Simulation summary

When a (100)-oriented surface of Rb$_2$MgCl$_2$Br$_2$ (#139) (5.0 Å film) is calculated with HSE, the calculated electronic band gap is 5.24 eV.

We ran MS-B86bl on the (10-10) surface of SrAu2AgZn2 (P-3m1) (15.4 Å film) and found that its DOS near E$_F$ (about ±0.2 eV) is 0.365 states/eV per atom.

When a (100)-oriented surface of RaAgPoF (#129) (9.4 Å film) is calculated with HSE, the calculated electronic band gap is 1.29 eV.

When a (100)-oriented surface of Sr$_2$MnO$_3$F (#129) (9.5 Å film) is calculated with r²SCAN+rVV10 (remark: not the ground state), the net magnetization is 0.57 μ_B/atom.

When a (110)-oriented surface of Ca$_5$Zn$_4$Ge (#123) (10.1 Å film) is calculated with r²SCAN, the calculated electronic band gap is 0.00 eV.

We ran r²SCAN on Zn$_5$SSe$_3$Te (#160) and found that its atomic volume is 23.2 Å3/atom.

We ran TASK on a (100)-oriented surface of BeHg$_3$Te$_4$ (#121) (12.6 Å film) (remark: doubtful: the cells may differ in a second way, such as a distortion that only some of them made, so their differences needn't come from the stated change) and found that its ionization potential (IP) is 5.17 eV.

We ran TM on MoPt$_2$ (#12) and found that its calculated electronic band gap is 0.00 eV.

We ran HISS on vanadium on the Ti site (next to 2 As and 10 Ti) in Ti$_3$As (#82) (1 in 24) and found that its DOS near E$_F$ (about ±0.4 eV) is 0.453 states/eV per atom.

We ran LDA on a neutral Re-on-Pu antisite in PuReB2 (Pnma) (32-atom cell, from the pure elements) (remark: doubtful: it includes the strain energy of another functional's geometry) and found that its E$_f$ is 1.86 eV.

We ran GGA-PBEsol on In$_2$Ga$_2$STe$_3$ (#160) and found that its bulk elastic modulus is 50 GPa.

When Pd on the Sc site (Pd$_{Sc}$) (site 3 of 3) in B-type Sc$_2$O$_3$ (1 in 12) is calculated with r²SCAN+rVV10, the calculated energy gap between occupied and unoccupied states is 1.037 eV.

We ran optPBE-vdW on a neutral missing Au atom (V$_{Au}$) in Sr$_2$IrAuIn$_4$ (#38) (32-atom cell, from the pure elements) (remark: doubtful: it includes the strain energy of another functional's geometry) and found that its E$_f$ is 1.42 eV.

We ran r²SCAN on Cu$_4$ZnCdGe$_2$S$_2$Se$_6$ (#8) (remark: doubtful: the gap is so narrow that the bands may be inverted) and found that its m$_e$* is 0.06 m0.

When a (100)-oriented surface of AuIn$_8$ (#139) (9.8 Å film) is calculated with GGA-PBEsol, the calculated electronic band gap is 0.00 eV.

We ran HSE on a (110)-oriented surface of MgMnAu$_2$ (#225) (9.0 Å film) (remark: doubtful: it includes the strain energy of another functional's geometry) and found that its specific surface energy is 0.96 J/m^2.

When a (10-10)-oriented surface of Sc$_3$ZnGa$_3$Ge$_2$ (#189) (11.8 Å film) is calculated with HSE, the calculated electronic band gap is 0.00 eV.

We ran HSE on diamond cubic Si (Fd-3m) and found that its calculated largest gap near E$_F$ is 1.258 eV and its calculated energy gap between occupied and unoccupied states is 1.258 eV. Experiment gives Si (Fd-3m) a band gap of 1.11 eV (300 K).

We ran r²SCAN on WOBr$_2$I$_2$ (#12) and found that its DOS near E$_F$ (about ±0.4 eV) is 0.215 states/eV per atom.

We ran r²SCAN-L on a neutral Cd-on-Mg antisite (Cd$_{Mg}$) in MgCdZn$_2$O$_4$ (#10) (32-atom cell) and found that its calculated largest gap near E$_F$ is 0.807 eV and its calculated energy gap between occupied and unoccupied states is 0.807 eV.

We ran HSE12s on Co on the Rh site (Co$_{Rh}$) in LiZrRhSn (#216) (1 in 8) and found that its calculated largest gap near E$_F$ is 1.465 eV and its calculated energy gap between occupied and unoccupied states is 1.465 eV.

When Mg substituting for Sc in ScHf2Pt2 (P4/mbm) (1 in 6) is calculated with PET-OMat-S (machine-learned potential), the substitution energy E$_{sub}$ is 0.09 eV.

When Se on the I site (Se$_{I}$) (next to 1 Ca and 2 Cd) in CaCdI$_4$ (#12) (1 in 24) is calculated with r²SCAN+D3(BJ), the lattice parameter a is 15.83 angstrom, the lattice parameter b is 4.356 angstrom, the unit-cell edge length c is 7.573 angstrom, the average bond length at the dopant site (3 nearest neighbors) is 2.795 angstrom and the change in cell volume per atom is -0.260 %.

When a neutral missing Si atom (V$_{Si}$) (site 1 of 7) in SiGe (#1) (28-atom cell, Ge-rich) is calculated with HSE (remark: doubtful: it includes the strain energy of another functional's geometry), the E$_f$ is 3.41 eV.